* bilayer of α-In2Se3 (fourfold side down) on α-In2Se3 (fourfold side up) midway between AcBbA BcCaB and AcBbA CaAbC stacking, with +2% biaxial strain applied, stacking notation starts at the bottom, capitals mark anions: r²SCAN+rVV10 (remark: not checked against measurements; a layer's own planes slip at some shifts, so it may keep its form only by symmetry) stacking energy relative to AcBbA BcCaB 23.16 meV per unit cell, spacing of the atomic planes bounding the van der Waals gap 3.244 Å